Simulation summary

| Compound | Case | Method | Maximum harmonic frequency ω_max [cm^-1] |
|---|---|---|---|
| [Cd(C₂H₃O₂)(OH)(H₂O)₃] dissolved in water | distorted trigonal bipyramidal, singlet, ligand bound by 1 carboxyl O; ligand, in any protonation state: acetate | B3LYP-D4/C-PCM with no outer waters | 3832 |
| [Cu(NH₃)₂(H₂O)₄]3+ (solvent: water) | oct., spin mult. 3 | B3LYP-D4/C-PCM with no outer waters | 3789 |